Calculated properties

rhombohedral AlNi2PtCu4 [R-3m] by DFT (PBEsol) -> density 10.37 g/cm³, mean distance to the nearest neighbour 2.458 Å, lattice constant a 4.061 Å, lattice constant c 19.96 Å, mean distance from the Cu site to its 14 nearest neighbours 2.655 Å